Calculated properties

| Formula | Case | Functional | Remark | Result |
|---|---|---|---|---|
| HfI3(ads) on HfSi(210) (Si-term., b < c < a) | - | rev-vdW-DF2 | - | shortest adsorbate-to-substrate Hf–Si bond distance 2.63 Å; d_min(Hf_ads-Hf_surf) 3.34 Å; shortest adsorbate-to-substrate I–Hf bond distance 2.99 Å; longest hafnium-iodine bond length in the adsorbate 2.84 Å |
| HfCl4 on clean CoSi2(111) with a Si-Co-Si trilayer termination | coverage 0.91 per nm², intact | r²SCAN+rVV10 | at best metastable, as a reacted form is lower in r2SCAN+rVV10 | shortest Hf(adsorbate)-Si(surface) bond length 3.00 Å; shortest Hf(adsorbate)-Co(surface) bond length 2.63 Å; shortest Cl(adsorbate)-Si(surface) bond length 2.33 Å; largest Hf-Cl bond length change upon adsorption 0.230 Å |
| HfCp(NMe2)3 adsorbed on bare C54-TiSi2(001) | coverage 0.64 per nm², intact | r²SCAN+rVV10 | partly dissociated, with a bond stretched by over 18%; the thin slab distorts; the surface is metastable, as it has a lower form | shortest Hf(adsorbate)-Si(surface) bond length 2.78 Å; shortest C(adsorbate)-Ti(surface) bond length 2.43 Å; shortest N(adsorbate)-Ti(surface) bond length 2.19 Å; largest Hf-C bond length change upon adsorption 1.521 Å; largest Hf-N bond length change upon adsorption 0.252 Å; largest C-N bond length change upon adsorption 0.036 Å |